Calculated properties

r²SCAN+D4 predicts that H6 O1 Si2 (space group P21, No. 4) has a formation enthalpy of -0.46 eV per atom.

r2SCAN predicts that Pa1 Ru1 Sb1 (space group F-43m, No. 216) has a formation enthalpy of -0.65 eV per atom.

r2SCAN gives F13 Na5 Zr2 (space group C2/m, No. 12) a formation enthalpy of -3.59 eV per atom.

PBE predicts that Ca1 Te1 (space group P63/mmc, No. 194) (treated as non-magnetic) has a formation enthalpy of -1.52 eV per atom. Experiment gives Ca1 Te1 (Fm-3m) a formation enthalpy of -272.1 kJ/mol.

r²SCAN+D4 gives Br4 P2 S1 Se1 (space group P1, No. 1) a formation enthalpy of -0.30 eV per atom.

r2SCAN predicts that PtIn (space group C2/m) has a formation enthalpy of -0.57 eV per atom.

r²SCAN+U predicts that Co1 Cr1 O7 V1 (space group P1, No. 1) has a formation enthalpy of -1.69 eV per atom.

r²SCAN+U predicts that Sr2CrOsO6 (space group R32) has a formation enthalpy of -2.45 eV per atom.

r2SCAN predicts that Ba2 Cu4 La2 O9 (space group P4mm, No. 99) has a formation enthalpy of -2.12 eV per atom.

PBE gives H1 Nb1 S2 (space group P63/mmc, No. 194) a formation enthalpy of -0.86 eV per atom.

HSE06 predicts that Ag1 Li1 Te4 Y2 (space group P3m1, No. 156) has a formation enthalpy of -1.31 eV per atom.

r2SCAN gives Ag1 Lu1 Se2 (space group P-3m1, No. 164) a formation enthalpy of -1.35 eV per atom.

r2SCAN predicts that Ac1 In2 Pt1 (space group Cmcm, No. 63) has a formation enthalpy of -0.85 eV per atom.

r2SCAN predicts that Na1 S2 Tl1 (space group Fdd2, No. 43) has a formation enthalpy of -0.69 eV per atom.

r2SCAN gives Co1 Mn1 Si4 (space group Pmmm, No. 47) a formation enthalpy of -0.25 eV per atom.

r2SCAN gives Na1 O4 Pd3 (space group Pm-3n, No. 223) a formation enthalpy of -0.89 eV per atom.

r²SCAN+U predicts that Li2MnFeO4 (space group C2/c) has a formation enthalpy of -2.03 eV per atom.

r2SCAN predicts that Ba1 Li2 O4 Zn2 (space group P4/m, No. 83) has a formation enthalpy of -2.03 eV per atom.

vdW-DF-cx predicts that CuI (space group P-3m1) has a formation enthalpy of -0.11 eV per atom. As measured, CuI (cubic, F-43m) has a formation enthalpy of -68 kJ/mol (298 K).

r²SCAN+rVV10 predicts that Te1 Tl2 (space group R-3m, No. 166) has a formation enthalpy of -0.28 eV per atom. In the lab, Te1 Tl2 (C2/c) shows a formation enthalpy of -19.2 kcal/mol (298 K).

r²SCAN+rVV10 predicts that Cl2 Mg1 O2 Sr2 (space group C2/m, No. 12) has a formation enthalpy of -2.84 eV per atom.

r²SCAN+rVV10 predicts that As2 Li2 Sr1 (space group P4/mmm, No. 123) has a formation enthalpy of -0.92 eV per atom.

r2SCAN gives Ca1 F6 Sn1 (space group Cmcm, No. 63) a formation enthalpy of -3.28 eV per atom.

r²SCAN+rVV10 gives Br6 Cs3 Y1 (space group P42/m, No. 84) a formation enthalpy of -2.16 eV per atom.

r²SCAN+rVV10 predicts that CrBr3 (space group R-3) has a formation enthalpy of -1.08 eV per atom. Experimentally, it has a formation enthalpy of -427 kJ/mol (298 K).

r2SCAN gives Re1 Sc1 Zn1 (space group R3m, No. 160) a formation enthalpy of -0.34 eV per atom.

r2SCAN predicts that B4 Cr1 Mo1 (space group R-3m, No. 166) has a formation enthalpy of -0.33 eV per atom.

r²SCAN+rVV10 predicts that O6 Sn2 V1 W1 (space group P1, No. 1) has a formation enthalpy of -2.01 eV per atom.

r²SCAN+D4 predicts that Br3 C3 N3 O3 (space group Fmm2, No. 42) has a formation enthalpy of -0.23 eV per atom.

r2SCAN predicts that H3 Nb3 Pd1 (space group P4/mmm, No. 123) has a formation enthalpy of -0.26 eV per atom.

PBE gives Cs1 Ga1 Se2 (space group I-4, No. 82) a formation enthalpy of -0.95 eV per atom.

r2SCAN gives Ir3 Lu5 (space group P63/mcm, No. 193) a formation enthalpy of -0.89 eV per atom.